Computed values

When a neutral vacant La site in LaRh₂B₂N (I4/mmm) (30-atom host supercell) is calculated with HSE06, the average DOS within approximately ±0.4 eV of the Fermi level is 0.148 states/eV per atom. We ran LDA on a neutral vacant Ga site (site 3 of 4) in Y₂AgGa₉ (P4/mmm) (24-atom host supercell) and found that its average DOS within approximately ±0.4 eV of the Fermi level is 0.346 states/eV per atom. When Hf₂Ni₂Sn (P4₂/mnm) is calculated with HSE03, the average DOS within approximately ±0.4 eV of the Fermi level is 0.352 states/eV per atom. We ran LDA on a neutral vacant Ga site (site 3 of 5) in Ga₅N₂P₂Sb (Cm) (30-atom host supercell) and found that its average DOS within approximately ±0.4 eV of the Fermi level is 0.193 states/eV per atom. We ran HSE06 on Ti4CoGe3 (I4/mcm) and found that its average DOS within approximately ±0.4 eV of the Fermi level is 0.558 states/eV per atom. When a neutral N interstitial in CaYTeSe (R3m) (28-atom cell) is calculated with rMS-RPBEl, the average DOS within approximately ±0.4 eV of the Fermi level is 0.294 states/eV per atom. We ran r²SCAN-L on Au₄InBi (Cmcm) (remark: doubtful) and found that its average DOS within approximately ±0.4 eV of the Fermi level is 0.388 states/eV per atom. We ran LDA on Ti₉Fe₂Au₁₆ (C2/m) (dopants far apart) and found that its average DOS within approximately ±0.4 eV of the Fermi level is 0.487 states/eV per atom. We ran PBEsol on a neutral Ag antisite on the Ni site (4-fold site) in AgNi₅Te₈ (I-4m2) (28-atom host supercell) and found that its average DOS within approximately ±0.4 eV of the Fermi level is 0.603 states/eV per atom. When a neutral vacant Au site in NaAuGe (Imm2) (24-atom host supercell) is calculated with MVS, the average DOS within approximately ±0.4 eV of the Fermi level is 0.265 states/eV per atom. We ran PBEsol on an Ag-for-Pd substitution in MgPd₃Au₃ (P6₃/m) (1 in every 12 substituted) and found that its average DOS within approximately ±0.4 eV of the Fermi level is 0.344 states/eV per atom. When Ru substituting for Ir in CaIr2RhAl4 (R-3m) (25% Ru) is calculated with HSE12, the average DOS within approximately ±0.4 eV of the Fermi level is 0.166 states/eV per atom. When a neutral vacant Zr site (next to 3 Hf, 12 Zn and 1 Zr) in HfZr₃Zn₈ (P3m1) (36-atom host supercell) is calculated with HSE06, the average DOS within approximately ±0.4 eV of the Fermi level is 0.688 states/eV per atom. When Ca₂Y₃S₆ (C2/m) is calculated with LDA (remark: doubtful), the average DOS within approximately ±0.4 eV of the Fermi level is 0.243 states/eV per atom. When Ti₅V₃C₄ (Cm) is calculated with HSE12s, the average DOS within approximately ±0.4 eV of the Fermi level is 0.513 states/eV per atom. We ran HSE06 on MnV₃Cr₃Ru (Pmmm) (remark: doubtful: a missing or small moment may come from starting with too little spin, or none) and found that its average DOS within approximately ±0.4 eV of the Fermi level is 0.419 states/eV per atom, its G_Hill is 143.0 GPa and its Hill-averaged Young's modulus is 365.6 GPa.